First-principles data

1. Zn4SO3 (Pm-3m): AM05 (remark: doubtful: the cell and its end members may not have kept one structure) enthalpy of mixing ΔH_mix from the Fm-3m end members ZnO and ZnS 213.9 meV per atom
2. tetragonal Zn₂SO (P4/mmm): AM05 (remark: doubtful: the cell and its end members may not have kept one structure) enthalpy of mixing ΔH_mix from the Fm-3m end members ZnO and ZnS 255.2 meV per atom